Simulation summary

HSE06 predicts that CsO2F2 in C2/m (remark: doubtful: it relaxed to a cell whose proportions differ from the given one's by over 8%) has a calculated band gap of 0.00 eV.